Calculated properties

## CaCu5-type YFe5
r2SCAN results
electron occupation of the 4d subshell per yttrium atom: 2.3
occupied Y 4d band centre relative to E_F: -2.21 eV
electron occupation of the 3d subshell per iron atom: 6.7
occupied Fe 3d band centre relative to E_F: -2.41 eV

## Hf2Ni6Al (space group P-3m1)
r2SCAN results
electron occupation of the 5d subshell per hafnium atom: 3.1
occupied Hf 5d band centre relative to E_F: -2.89 eV
electron occupation of the 3d subshell per nickel atom: 8.8
occupied Ni 3d band centre relative to E_F: -2.20 eV
electron occupation of the 3p subshell per aluminum atom: 2.5
occupied Al 3p band centre relative to E_F: -3.86 eV

## Ni2RuPt (space group P4/mmm)
r2SCAN results
electron occupation of the 3d subshell per nickel atom: 8.8
occupied Ni 3d band centre relative to E_F: -1.99 eV
electron occupation of the 4d subshell per ruthenium atom: 7.2
occupied Ru 4d band centre relative to E_F: -3.29 eV
electron occupation of the 5d subshell per platinum atom: 9.0
occupied Pt 5d band centre relative to E_F: -3.74 eV

## tetragonal lanthanum palladium bismuth arsenide (LaPd2BiAs) (space group P4/nmm, No. 129)
r2SCAN results
electron occupation of the 5d subshell per lanthanum atom: 2.0
occupied La 5d band centre relative to E_F: -2.56 eV
electron occupation of the 4f subshell per lanthanum atom: 0.2
occupied La 4f band centre relative to E_F: -1.78 eV
electron occupation of the 4d subshell per palladium atom: 9.3
occupied Pd 4d band centre relative to E_F: -3.40 eV

## Mn6Rh5Pt (space group Immm)
r2SCAN results
electron occupation of the 3d subshell per manganese atom: 5.5
occupied Mn 3d band centre relative to E_F: -2.78 eV
electron occupation of the 4d subshell per rhodium atom: 8.5
occupied Rh 4d band centre relative to E_F: -2.57 eV
electron occupation of the 5d subshell per platinum atom: 9.1
occupied Pt 5d band centre relative to E_F: -3.77 eV

## trigonal sodium silver manganese bromide (NaAgMnBr6) (space group P312, No. 149)
r²SCAN+U+rVV10 results
electron occupation of the 4d subshell per silver atom: 9.5
occupied Ag 4d band center relative to the valence band maximum: -3.91 eV
electron occupation of the 3d subshell per manganese atom: 5.2
occupied Mn 3d band center relative to the valence band maximum: -3.25 eV
electron occupation of the 4p subshell per bromine atom: 5.5
occupied Br 4p band center relative to the valence band maximum: -1.88 eV

## rhombohedral intermetallic Sc2Zn16Al (space group R3m, No. 160)
r2SCAN results
electron occupation of the 3d subshell per scandium atom: 2.4
occupied Sc 3d band centre relative to E_F: -1.70 eV
electron occupation of the 3d subshell per zinc atom: 10
occupied Zn 3d band centre relative to E_F: -8.01 eV
electron occupation of the 3p subshell per aluminum atom: 3.6
occupied Al 3p band centre relative to E_F: -3.92 eV

## orthorhombic intermetallic Y3Rh (space group Cmcm, No. 63)
r2SCAN results
electron occupation of the 4d subshell per yttrium atom: 2.0
occupied Y 4d band centre relative to E_F: -1.57 eV
electron occupation of the 4d subshell per rhodium atom: 8.4
occupied Rh 4d band centre relative to E_F: -2.66 eV

## tetragonal intermetallic HfPdPtZn (space group I-4m2, No. 119)
r2SCAN results
electron occupation of the 5d subshell per hafnium atom: 3.2
occupied Hf 5d band centre relative to E_F: -3.37 eV
electron occupation of the 4d subshell per palladium atom: 9.3
occupied Pd 4d band centre relative to E_F: -4.02 eV
electron occupation of the 5d subshell per platinum atom: 9.0
occupied Pt 5d band centre relative to E_F: -4.18 eV

## Zr4In2N (space group I41/amd)
r2SCAN results
electron occupation of the 2p subshell per nitrogen atom: 4.0
occupied N 2p band centre relative to E_F: -5.08 eV

## tetragonal CaCe2S2F4 (space group I4/mmm, No. 139)
r2SCAN results
electron occupation of the 2p subshell per fluorine atom: 5.6
occupied F 2p band center relative to the valence band maximum: -6.64 eV

## rhombohedral ThZnPN (space group R-3m, No. 166)
r2SCAN results
electron occupation of the 3p subshell per phosphorus atom: 4.4
occupied P 3p band center relative to the valence band maximum: -2.60 eV
electron occupation of the 2p subshell per nitrogen atom: 3.8
occupied N 2p band center relative to the valence band maximum: -2.35 eV